compound  symmetry  case  method  remark  result
Zr5P2Se4  C2/m, monoclinic  neutral V_Zr (site 2 of 3), 33-atom cell  HSE06+D3(BJ)  -  density of states within about 0.4 eV of the Fermi energy 0.300 states/eV per atom
Ti3CrCN3  R3m, rhombohedral  neutral N_C, 32-atom cell  PBEsol  -  density of states within about 0.4 eV of the Fermi energy 0.397 states/eV per atom; degree of spin polarisation around E_F 4.19 %; total magnetic moment per cell 8.446 Bohr magnetons; maximum spin magnetic moment on a single atom 1.996 Bohr magnetons
Ba2LuScAu2Te6  C2/m, monoclinic  -  PBEsol  doubtful: the cell and its end members may not have kept one structure  energy relative to the composition-weighted average of BaScAuTe3 and BaLuAuTe3 in their Cmcm forms -0.321 meV atom⁻¹
Ta4FeCo  I422, tetragonal  -  r2SCAN  -  a 6.043 Å; unit-cell edge length c 5.053 Å
Y4AgAl3  -  (110) film, about 10 Å thick, with In for the outermost Al  r2SCAN  -  computed E_gap 0.00 eV
Zr2Ti3V3N4  Pm, monoclinic  B_N (next to 2 Ti and 4 V), 1 in 8  r2SCAN  -  density of states within about 0.4 eV of the Fermi energy 0.589 states/eV per atom
NaN3(10-10) surface  R-3m, rhombohedral  8.4 Å film  HSE06  -  specific surface energy 0.40 J m⁻²
Ca2Zn7In  C222, orthorhombic  -  HSE12s  -  density of states within about 0.4 eV of the Fermi energy 0.371 states/eV per atom
TiNi2Si6(10-10) surface  P-3m1, trigonal  12.8 Å film  vdW-DF  -  work function 4.71 eV
TaZrS4  P2/m, monoclinic  Sb_S (next to 2 Ta and 1 Zr), 1 in 16  r2SCAN  doubtful: the average over energy may be far from the value at the Fermi level itself, and can even change the other way  density of states within about 0.4 eV of the Fermi energy 0.321 states/eV per atom
Ge2MgSb7Te14  Cm, monoclinic  far pair  HSE06  doubtful: it includes the strain energy of another functional's geometry  defect–defect interaction energy (negative if attractive) 0.070 eV
Mg5Sc4  I4/mmm  -  r2SCAN+rVV10  doubtful: the average over energy may be far from the value at the Fermi level itself, and can even change the other way  density of states within about 0.4 eV of the Fermi energy 0.909 states/eV per atom
Hf5CoZn4(110) surface  P4/mmm, tetragonal  4.6 Å film  HSE06  -  computed E_gap 0.00 eV
ScNbSi(100) surface  P4/nmm, tetragonal  5.8 Å film  optB86b-vdW  -  work function 3.90 eV
CaPt3P  I4mm  -  HSE06  doubtful: it includes the strain energy of another functional's geometry  enthalpy of formation -0.97 eV/atom
Ti2IrSi2  P4/mbm, tetragonal  Au_Ir, 1 in 8  BLYP  doubtful: it includes the strain energy of another functional's geometry  substitution energy E_sub 1.83 eV
Pb3S2I2  C2/m  -  HSE06  -  computed minimum direct band gap 2.088 eV
CsRbNbI6  F-43m, cubic  -  r2SCAN  -  cell volume per atom 43.1 A^3/atom
Mg2Ir5B2As  P4/mbm, tetragonal  neutral As_Mg, 40-atom cell, from the pure elements  SevenNet-0 (machine-learned potential)  -  defect formation enthalpy ΔH_f 2.37 eV
Lu2Au2In(100) surface  P4/mbm, tetragonal  11.6 Å film  HISS  -  work function 3.66 eV
Mg2Pb2SnS5  R3m  neutral S vacancy (site 5 of 5), 30-atom cell, from the pure elements  r2SCAN+SOC  doubtful: it includes the strain energy of another functional's geometry  defect formation enthalpy ΔH_f 2.57 eV
MgScNiCu  F-43m  (110) surface, 4.4 Å film  HSE06  doubtful: it includes the strain energy of another functional's geometry  specific surface energy 1.21 J m⁻²
Ti2Rh6B(111) surface  Fm-3m, cubic  4.5 Å film  HSE06  -  density of states within about 0.2 eV of the Fermi energy 0.739 states/eV per atom
La2Pd3TiSn4  C222, orthorhombic  In_Sn (site 2 of 3), 1 in 12  HSE06  -  density of states within about 0.4 eV of the Fermi energy 0.399 states/eV per atom
Ti3Ge(001) surface  Cmcm, orthorhombic  9.1 Å film  r2SCAN  -  density of states within about 0.2 eV of the Fermi energy 1.288 states/eV per atom
ordered HgS0.25Te0.75  P-4m2, tetragonal  -  PET-OMat-S (machine-learned potential)  -  stiffness matrix element C44 18.56 GPa; Hill-averaged Poisson ratio 0.334
ordered In0.25Ga0.75P0.5Sb0.5  P-4m2, tetragonal  -  r2SCAN  -  a 4.179 Å; unit-cell edge length c 11.81 Å
AgSbSe3(100) surface  C2/m, monoclinic  20.4 Å film  HSE06  -  computed E_gap 0.00 eV
Mn3Fe4  R3, rhombohedral  Ni_Fe (site 2 of 2), 1 in 20  r2SCAN  doubtful: the cells may be in different spin or electronic states, so their differences needn't come from the stated change  a 11.05 Å; unit-cell edge length c 2.545 Å; mean dopant-site bond length (CN = 8) 2.530 Å; relative change in volume per atom 14.35 %
Rb5H3Cl2(010) surface  C2/m, monoclinic  4.3 Å film  HSE12s  doubtful: it includes the strain energy of another functional's geometry  specific surface energy 0.15 J m⁻²
Ag4Cu(001) surface  Cmcm, orthorhombic  8.0 Å film  PBEsol  -  work function 4.34 eV
TaRu2(101) surface  I4_1/amd, tetragonal  7.6 Å film  PBEsol  -  specific surface energy 3.31 J m⁻²